Simulation summary

Within DFT (LDA), CdSe (#194) is found to have a near-Fermi-level density of states (DOS, window half-width ≈ 0.2 eV) of 0.102 states/eV per atom.